cubic Al₃Sc (Pm3̄m, cubic), L12 phase, under P = 4 GPa, tensile loading along [100], remaining stress components relaxed, stress and strain referred to the hydrostatically compressed state by DFT (r2SCAN) (remark: past the first instability in r2SCAN) -> enthalpy per atom at 15% tensile strain relative to zero strain 177.4 meV per atom, enthalpy per atom at 17.5% tensile strain relative to zero strain 224.2 meV per atom, enthalpy per atom at 20% tensile strain relative to zero strain 273.2 meV per atom, enthalpy per atom at 22.5% tensile strain relative to zero strain 324.7 meV per atom, enthalpy per atom at 25% tensile strain relative to zero strain 378.1 meV per atom, enthalpy per atom at 27.5% tensile strain relative to zero strain 432.6 meV per atom
CoAl (Pm-3m), under a constant hydrostatic pressure of 4 GPa, in tension along [100], other stresses relaxed, stress and strain counted from the hydrostatic state by DFT (r2SCAN) (remark: run without spin, though a magnetic state lies lower at the highest stress) -> enthalpy per atom at 15% tensile strain relative to zero strain 126.5 meV per atom, enthalpy per atom at 17.5% tensile strain relative to zero strain 159.7 meV per atom, enthalpy per atom at 20% tensile strain relative to zero strain 193.4 meV per atom, enthalpy per atom at 22.5% tensile strain relative to zero strain 228.0 meV per atom, enthalpy per atom at 25% tensile strain relative to zero strain 263.8 meV per atom